Calculated properties

| formula | case | functional | remark | thermodynamic energy threshold E_thr at 0 K [eV] |
|---|---|---|---|---|
| the gas-phase dissociative electron attachment e⁻ + C2F5CH=CH2 → CF3CFCHCH2 + F⁻ | parent molecule: 3,3,4,4,4-pentafluoro-1-butene | B2GP-PLYP-D3(BJ)//ωB97X-D3(BJ) | not checked against measurements | 1.00 |
| the gas-phase dissociative electron attachment e⁻ + In(dmp) → In⁻ + dmp | dmp: 3-dimethylaminopropyl | CCSD(T)//ωB97X-D3(BJ) | not checked against measurements; an atom's spin-orbit lowering may be too small | 2.23 |
| gas-phase dissociative ionization e⁻ + GeCl3(NHMe) → GeCl2(NHMe) + Cl⁺ + 2 e⁻ | - | B2GP-PLYP-D3(BJ)//ωB97X-D3(BJ) | not checked against measurements | 16.70 |
| the gas-phase dissociative ionization e⁻ + AlH2(NCO) → AlH2⁺ + NCO + 2 e⁻ | - | B2GP-PLYP-D3(BJ)//ωB97X-D3(BJ) | not checked against measurements | 12.50 |